First-principles data

## InGaZnO$_{4}$ in a low-density amorphous state at 5.53 g/cm³, O atom (bonded to 2 Ga and 1 Zn; 3.40 Å from the defect) at an O vacancy holding one H (charge +1; as H on metal; the missing O was bonded to 3 In and 1 Zn; nearest metals In at 1.8 Å, In at 2.5 Å, In at 2.8 Å, In at 2.9 Å and Zn at 3.0 Å)
r²SCAN results
remark: not checked against measurements; a learned potential made the glass; without the cell's charged background, about 0.2 eV higher per unit of positive charge; with the core hole its sign may differ
O 1s binding energy shift without final-state effects, relative to the O average in the defect-free film: -0.07 eV
O 1s BE shift (initial state only, same atom, defective minus pristine): 0.20 eV

## gaseous Nb(SH), name: (sulfanyl)niobium
ωB97M-V//ωB97X-D3(BJ) results
remark: the triplet is spin-contaminated, so the true gap may differ much
quintet-to-triplet electronic energy change: 0.52 eV

## He/h-BN (one atom on a free-standing monolayer with a single N vacancy), the relaxed defect's two sides differ, and one is called the upper
r2SCAN+rVV10 results
zero-point vibrational energy (ZPVE) correction at the penetration transition state, referenced to the free gas: 0.106 eV

## gas-phase reaction Ta(NtBu)(NMe2)3 + HF → Ta(NtBu)F(NMe2)2 + HNMe2
r2SCAN-D4//PBE0-D3(BJ) results
remark: not checked against measurements; the reactants first form a complex; the barrier from the reactants' complex may be much higher
one-step activation enthalpy at 298 K relative to the separated reactants: -41.6 kJ/mol

## the reaction acac* + CH3CH2OH* → Hacac* + CH3CH2O* on Ru(0001), Hacac: acetylacetone (enol), acac: acetylacetonate
harmonic transition-state theory on rev-vdW-DF2 results
remark: this method missed its lab check on barriers
common logarithm of the rate constant of the forward reaction in s⁻¹ per site, at 200 °C and unit coverages: 13.0
common logarithm of the rate constant of the forward reaction in s⁻¹ per site, at 300 °C and unit coverages: 12.9
common logarithm of the rate constant of the forward reaction in s⁻¹ per site, at 400 °C and unit coverages: 12.9
log10 k$_{b}$ (s⁻¹ per site, unit coverages) at 300 °C: 11.9

## amorphous Al$_{2}$O$_{3}$ network, reaction Al-O + HBr → Al-Br + H-O of one molecule with one Al-O bond, averaged over 3 representative bonds
PBE0-D3(BJ) on r2SCAN+rVV10 geometries results
remark: the same calculation in r2SCAN+rVV10 missed its lab check on reaction energies; a learned potential made the glass; the search is unsure in glasses with a metal; many such bonds gave no path; at some sites the attacked bond doesn't fully break
overall reaction energy from the free gas molecule and guest-free glass to the product (negative if downhill): 2.09 eV

## Al atom inserted into amorphous SiO$_{2}$, E$_{F}$ = (E$_{VBM}$ + E$_{CBM}$)/2
PBEsol on r2SCAN geometries results
remark: not checked against measurements; a learned potential made the glass
energetically favored charge state: 1 e

## B$_{2}$Mo$_{3}$ (space group P4/mbm, #127)
r2SCAN + spin-orbit coupling results
remark: not checked against measurements
areal ballistic conductance for transport normal to the (001) plane: 0.778 ×10¹⁵ S/m²
areal ballistic conductance for transport normal to the (100) plane: 0.882 ×10¹⁵ S/m²
areal ballistic conductance for transport normal to the (110) plane: 0.851 ×10¹⁵ S/m²
areal ballistic conductance for transport normal to the (101) plane: 0.775 ×10¹⁵ S/m²
areal ballistic conductance for transport normal to the (111) plane: 0.786 ×10¹⁵ S/m²
mean ballistic G/A, averaged over all planes: 0.830 ×10¹⁵ S/m²